Simulation summary

When a (010)-oriented ordered Ba₀.₅Ca₀.₅O surface (space group Pnma) (7.3 Å film) is calculated with HSE06, the theoretical minimum vertical band gap is 2.544 eV.
When the (110) surface of Cu2HgGeS2Te2 (space group Fmm2) (11.6 Å film) is calculated with HSE06, the theoretical minimum vertical band gap is 1.389 eV.
When the (10-10) surface of MgCdZnS3 (space group P63mc) (6.9 Å film) is calculated with HSE03, the theoretical minimum vertical band gap is 1.117 eV.
We ran HSEsol on a (100)-oriented surface of Sr$_2$In$_2$O$_5$ (space group C2/m, No. 12) (d$_{slab}$ = 19.2 Å) and found that its theoretical minimum vertical band gap is 3.211 eV.
We ran HISS on the (010) surface of SrCaO4 (space group C2/m) (4.7 Å film) and found that its theoretical minimum vertical band gap is 4.487 eV.
We ran HSE06 on a (11$\bar{2}$0)-oriented surface of Sc$_6$TeO$_{12}$ (space group R$\bar{3}$, No. 148) (d$_{slab}$ = 9.2 Å) and found that its theoretical minimum vertical band gap is 4.659 eV.
When a two-dimensional (2D) nanosheet of W$_2$S$_3$Se (space group P2$_1$/m, No. 11) (1 monolayer) is calculated with rSCAN, the theoretical minimum vertical band gap is 1.876 eV.
When a (100)-oriented surface of SrTe$_2$ (space group I4/mcm, No. 140) (d$_{slab}$ = 10.4 Å) is calculated with HSE06, the theoretical minimum vertical band gap is 1.950 eV.
We ran r2SCAN+SOC on a (11$\bar{2}$0)-oriented surface of Ga$_3$NPSb (space group P3m1, No. 156) (d$_{slab}$ = 5.6 Å) and found that its theoretical minimum vertical band gap is 0.766 eV.
When a (100)-oriented surface of CuSn$_2$GaO$_4$ (space group C2/m, No. 12) (d$_{slab}$ = 16.9 Å) is calculated with HSE06, the theoretical minimum vertical band gap is 2.407 eV.
When the (010) surface of Pb2HgO2Cl2 (space group C2/m) (5.8 Å film) is calculated with sX-LDA, the theoretical minimum vertical band gap is 3.182 eV.
When the (110) surface of BaAgAsTe₃ (space group P2₁/m) (11.6 Å film) is calculated with HSE06, the theoretical minimum vertical band gap is 1.618 eV.